Calculated properties

Q: What does r²SCAN give for the Pd interstitial (Pd_i) in ferroelectric LiTaO3 (R3c, no. 161) (remark: the guest may have taken a host atom's site)?
A: The Bader charge on Pd for defect charge state q = +4 is 1.51 e, the Bader charge on Pd for defect charge state q = +3 is 1.28 e, the Bader charge on Pd for defect charge state q = +2 is 1.05 e, the Bader charge on Pd for defect charge state q = +1 is 0.66 e and the Bader charge on Pd for defect charge state q = 0 is 0.25 e.

Task: estimate the r2SCAN+rVV10 result for Pd on Bi's site in BiSbTe3 (P2/m) (an ordered alloy).
Answer: Bader charge on Pd for defect charge state q = 0 0.00 e, Bader charge on Pd for defect charge state q = -1 -0.05 e and Bader charge on Pd for defect charge state q = -3 -0.28 e